Simulation summary

Calculations on Hf2Ti2Al3 [Cmmm] with GGA-PBEsol yield a D(E) averaged from about 0.4 eV below to about 0.4 eV above EF of 0.603 states/eV per atom.
With GGA-PBEsol, we obtain for C substituting for O in Sc3ZnO [P63/m] (1 in 6) a D(E) averaged from about 0.4 eV below to about 0.4 eV above EF of 0.814 states/eV per atom.
Calculations on the (110) surface of ScHfAu4 [P4/mmm] (9.9 Å film) with mBEEF yield a vacuum work function of 4.63 eV.
With r²SCAN+SOC, we obtain for Ta2AlC [R3m] a D(E) averaged from about 0.4 eV below to about 0.4 eV above EF of 0.292 states/eV per atom.